First-principles data

We ran DFT (r2SCAN) on Ba2NiSeO6 [Fm-3m] (remark: not the ground state) and found that its maximum site-projected spin moment is 1.697 μ_B.
We ran hybrid DFT (HSE06) on KMnO₂ [P2/c] and found that its maximum site-projected spin moment is 3.448 μ_B.